r2SCAN+rVV10 run on amorphous SiO₂ film surface with an areal OH density of 4.1/nm², reaction EtSH → SEt* + H* (by S-H scission, opening one of the surface's Si-O bonds; EtSH = ethanethiol), A = 1.45 nm² per cell (remark: one patch of a glass that a learned potential made; the slab has a lower form) finished: H–O separation at the saddle point for the bond that forms = 1.16 Å, S–Si separation at the saddle point for the bond that forms = 2.46 Å, S–H separation at the saddle point for the bond that breaks = 1.69 Å, O–Si separation at the saddle point for the bond that breaks = 1.81 Å, lower bound on the imaginary frequency of the transition state = 702 cm^-1